First-principles data

r2SCAN+rVV10 predicts that the reaction Al(NMe2)* + 2 F* → AlF2(NMe2)(g) at the added Al atom (originally bonded to 5 F) on α-AlF3 (01-12) surface with one additional AlF3 unit on it (surface area of 1.92 nm² per cell) (remark: not checked against measurements) has an energy to desorb the etch product of 4.04 eV. RPBE//r2SCAN+rVV10 gives the reaction HfBr* + 3 Cl* → Hf vacancy + HfCl3Br(g) at a top Hf atom (originally bonded to 4 O and 3 Cl) on chlorinated monoclinic HfO2(-111) surface at a Cl coverage of 9.2 nm⁻² (surface area of 1.31 nm² per cell) (remark: not checked against measurements; includes the strain of a crowded layer; may include a rearrangement of the surface) an energy to desorb the etch product of -0.64 eV. RPBE//r2SCAN+rVV10 predicts that the reaction Al(hfac)* + 2 F* → Al vacancy + AlF2(hfac)(g) at a top Al atom (originally bonded to 3 F and 3 O) on fluorine-passivated α-Al2O3(0001) with 10.2 fluorine atoms per nm² (rebuilt surface, 1.37 nm² simulation cell) (remark: not checked against measurements; the starting site has a lower form; the surface has many rebuilt forms, and lower ones may exist) has an energy to desorb the etch product of 2.09 eV. RPBE//r2SCAN+rVV10 predicts that the reaction Zr(CH3)* + 3 F* → Zr vacancy + ZrF3(CH3)(g) at a top Zr atom (originally bonded to 6 F) on amorphous ZrF4 (surface area of 1.39 nm² per cell) (remark: not checked against measurements; one site of one small amorphous model) has an energy to desorb the etch product of 1.31 eV. HSE06-D3(BJ)//r2SCAN+rVV10 gives the reaction Hf(Me2amd)* + 3 F* → Hf vacancy + HfF3(Me2amd)(g) (Me2amd = N,N'-dimethylacetamidinate) at a top Hf atom (originally bonded to 6 F) on amorphous HfF4 (1.39 nm² cell) (remark: not checked against measurements; one site of one small amorphous model) an energy to desorb the etch product of 3.47 eV. RPBE//r2SCAN+rVV10 predicts that the reaction GaBr2* + F* → Ga vacancy + GaFBr2(g) at a top Ga atom (originally bonded to 3 F and 2 O) on fluorine-passivated β-Ga2O3(010) with 11.6 fluorine atoms per nm² (surface area of 1.37 nm² per cell) (remark: not checked against measurements; a state may be metastable; the surface is metastable, as it has a lower form) has an energy to desorb the etch product of 1.43 eV. rev-vdW-DF2//r2SCAN+rVV10 gives the reaction La(CH3)3* → La vacancy + La(CH3)3(g) at a top La atom (originally bonded to 9 F) on LaF3(0001) (1.33 nm² cell) (remark: not checked against measurements) an energy to desorb the etch product of 4.44 eV. HSE06-D3(BJ)//r2SCAN+rVV10 predicts that the reaction NiH* + Cl* → Ni vacancy + NiHCl(g) at a top Ni atom (originally bonded to 5 Cl) on NiCl2(10-14) (1.44 nm² cell) (remark: not checked against measurements; a state may be metastable) has an energy to desorb the etch product of 2.94 eV.